DFT results

Formula & Space group & Case & Method & Remark & Result \\
\hline
HgAlSCl & P3m1, #156 & (11-20) facet, film 9.1 angstroms in thickness & HSE06 hybrid DFT & - & average nearest-neighbor distance ⟨d_NN⟩ 2.508 Å; film thickness (nucleus to nucleus) 10.58 Å; minimum nearest-neighbour distance 2.079 Å \\
Sc₃NbO & Pm-3m, #221 & - & r2SCAN meta-GGA & - & lattice parameter a 4.425 Å \\
CoRhAs₂ & P2₁/m, #11 & (010) facet, film 7.0 angstroms in thickness & r2SCAN meta-GGA & - & work function φ 5.25 eV \\
V₆PtNi & Pm-3, #200 & - & r2SCAN meta-GGA & - & lattice parameter a 4.715 Å \\
Ga2Al & P4/mmm & (001) surface, 6.1 Å film & HSE06 hybrid DFT & - & computed energy band gap 0.00 eV \\
TiTa₄Nb₅ & P4/mmm, #123 & (101) facet, film 9.6 angstroms in thickness & HSEsol+SOC & doubtful: it includes the strain energy of another functional's geometry & specific surface energy 2.63 J m-2 \\
Hf3Zr3GaBi2 & P-62m & - & r2SCAN meta-GGA & - & ΔH_f -0.48 eV atom⁻¹ \\
Hf₄NbMoC₅N & P1, #1 & - & PET-MAD-S 1.6 (machine-learned potential) & - & Hill-averaged shear modulus G_H 136.1 GPa; VRH Young's modulus 343.6 GPa; max. Γ phonon freq. (computed cell) 693.8 cm^-1; mixing energy relative to Hf₄NbMoN₆ and Hf₄NbMoC₆ in the Amm2 structure -6.929 meV/atom; Hill-averaged Poisson ratio 0.262; aggregate compressional wave velocity V_P 6.049 km/s \\